Simulation summary

| formula | symmetry | system | theory | remark | result |
|---|---|---|---|---|---|
| copper (110) surface, bare before adsorption, with 1.4 × 10¹⁴ O atoms/cm² adsorbed | - | 0.72 nm² surface cell | RPBE//r²SCAN+rVV10 | r2SCAN+rVV10 missed its lab check on level shifts | WF 4.50 eV; Δφ vs. the unmodified surface 0.20 eV |
| single Co atom on free-standing graphene with a six-atom vacancy (one ring removed) whose 6 edge atoms are each terminated by one F | - | adatom at its adsorption site, supercell with 72 sheet atoms | r²SCAN+rVV10 | - | adatom-side work function 3.75 eV |
| lone Ni atom on free-standing graphene with a divacancy edge-decorated by one H per rim atom (4 rim atoms) | - | adatom at its adsorption site, supercell with 74 sheet atoms | r²SCAN+rVV10 | - | adatom-side work function 3.94 eV |
| HCOO* on Mo(111) | - | surface cell area 1.2 nm² | rev-vdW-DF2 | - | Φ(θ = 5.8 nm⁻²) 3.04 eV; adsorbate Bader charge, averaged over the adlayer, at 5.8 adsorbates/nm² -0.73 e; Φ(θ = 7.5 nm⁻²) 3.79 eV; adsorbate Bader charge, averaged over the adlayer, at 7.5 adsorbates/nm² -0.69 e; Φ(θ = 8.3 nm⁻²) 3.98 eV; adsorbate Bader charge, averaged over the adlayer, at 8.3 adsorbates/nm² -0.75 e |
| pseudomorphic V/Fe(100) | - | film thickness 1 ML | r²SCAN+rVV10 | - | WF 3.66 eV; closest film–substrate contact to Fe, first film layer 2.44 angstrom; Bader charge per atom in the first layer 0.50 e; absolute Hirshfeld spin moment per atom of the top layer 2.54 μ_B; Ed − EF of the surface layer 0.58 eV |
| adlayer of RhCp on Rh(211) | - | surface cell area 1.78 nm² | rev-vdW-DF2 | a forced packing, past saturation | Φ(θ = 5.1 nm⁻²) 4.13 eV; adsorbate Bader charge, averaged over the adlayer, at 5.1 adsorbates/nm² -0.06 e |
| an adlayer of atomic H on N-terminated ε-TaN(10-11) | - | 1.12 nm² cell | rev-vdW-DF2 | - | Φ(θ = 0.9 nm⁻²) 4.27 eV; adsorbate Bader charge, averaged over the adlayer, at 0.9 adsorbates/nm² -0.52 e; Φ(θ = 3.6 nm⁻²) 4.24 eV; adsorbate Bader charge, averaged over the adlayer, at 3.6 adsorbates/nm² -0.52 e; Φ(θ = 7.1 nm⁻²) 4.62 eV; adsorbate Bader charge, averaged over the adlayer, at 7.1 adsorbates/nm² -0.47 e |
| tungsten | Im-3m, #229 | freestanding 1.12 nm thick membrane with (110) surface orientation, made, thickness of 5 atomic planes | PBEsol on rescaled r²SCAN geometries | this method missed its lab check on elements' work functions | work function Φ 4.88 eV |